{"compound": "dissociation of adsorbed Mo(cyclo[CCHCHCHCHCH])(C6H6) into Mo(C6H6)* and cyclo[CCHCHCHCHCH]* on Mo(321)", "method": "harmonic transition-state theory on rev-vdW-DF2", "remark": "this method missed its lab check on barriers; the barrier may be too low, as DFT didn't follow the whole path; the barrier may be far too high, as the path may not begin at the reactant's lowest pose", "log10 of the forward rate constant in s⁻¹ at 200 °C": 5.9, "log10 of the forward rate constant in s⁻¹ at 300 °C": 7.2, "log10 of the forward rate constant in s⁻¹ at 400 °C": 8.1, "log₁₀(k_−1/s⁻¹), reverse step, per site with θ = 1 for each reacting adsorbate, T = 300 °C": 5.1}
{"compound": "hydroxylated monoclinic HfO2(-111) with terminal and bridging OH densities of 2.3 and 2.3 nm⁻² respectively", "system": "band of the bend of OH bonded to two Hf (the 2nd highest in wavenumber of 4 such; one mode per cell) at the reacting site after the step O-H* + WF6 → O-WF5* + HF, 1.3 nm² cell", "method": "r2SCAN+rVV10", "remark": "such values missed their lab check in r2SCAN+rVV10; the product may have lower forms", "wave number (harmonic) [cm^-1]": 900, "harmonic frequency ω of the deuterated analog (D for H) [cm^-1]": 663}
{"compound": "bare (100) face of TiN", "system": "reaction RuCp2 → C10H9Ru* + H* (by C-H scission, with the H going to the surface's N; RuCp2 = bis(cyclopentadienyl)ruthenium) at a full inhibitor layer of pyridine (bound by pyridine → C5H4N* + ½ H2; 4.5 per nm²), 1.78 nm² cell, gas at 10 Pa", "method": "transition-state theory on rev-vdW-DF2//r2SCAN+rVV10", "remark": "not checked against measurements; from a constrained structure, not a true saddle; with estimated vibrations", "Arrhenius E_a of the reaction from the adsorbed state at 250 °C [eV]": 4.04, "lg(k/s⁻¹) for the reaction starting from the adsorbed state, 250 °C": -26.2, "log10 γ (γ = reaction probability per collision) at 250 °C": -38.4}
{"compound": "fluorite calcium fluoride", "system": "W in an interstitial position (W_i)", "method": "HSE06", "remark": "a lower state may be missing; a further charge may be stable; this method missed its lab check", "lowest stable charge state q [e]": 0.00}
{"compound": "gaseous HNO", "system": "name: nitroxyl", "method": "ωB97X-D3(BJ)", "Hirshfeld atomic charge of N [e]": -0.01, "Hirshfeld atomic charge of O [e]": -0.10, "Hirshfeld atomic charge of H [e]": 0.12}
{"compound": "*CH2C(CH2)NH → *CH2C(CH2)N + *H on NiSi2(111) (Si-terminated)", "method": "harmonic transition-state theory on RPBE//rev-vdW-DF2", "log10 of the forward rate constant in s⁻¹ at 200 °C": -0.4, "log10 of the forward rate constant in s⁻¹ at 300 °C": 2.0, "log10 of the forward rate constant in s⁻¹ at 400 °C": 3.7, "log₁₀(k_−1/s⁻¹), reverse step, per site with θ = 1 for each reacting adsorbate, T = 300 °C": 4.4}
{"compound": "α-tungsten hexachloride", "method": "rev-vdW-DF2", "remark": "not checked against measurements; has imaginary modes", "Gibbs free energy of formation at 200 °C from solid W and Cl2 gas at 1 bar (harmonic approximation) [eV/atom]": -0.709, "Gibbs free energy of formation at 300 °C from solid W and Cl2 gas at 1 bar (harmonic approximation) [eV/atom]": -0.645, "Gibbs free energy of formation at 400 °C from solid W and Cl2 gas at 1 bar (harmonic approximation) [eV/atom]": -0.583}
{"compound": "adsorbed CH3C(O)CHC(CH2)O on Rh(211)", "method": "optB88-vdW//rev-vdW-DF2", "remark": "the same calculation in rev-vdW-DF2 missed its lab check", "ΔE_form with CH4, H2O and H2 gases as the energy reference [eV]": 3.82}